When cesium hexafluorohafnate in P-3m1, No. 164 is calculated with hybrid DFT (HSE06), the calculated band-gap energy is 9.58 eV. When the potassium manganese osmium hydride K3Mn2OsH9 in P63/mmc, No. 194 is calculated with r2SCAN+rVV10, the largest atom-resolved magnetic moment is 3.61 Bohr magnetons, the magnetization is 0.00 T and the energy by which FM order is favored over the best competing order is -63 meV per magnetic atom.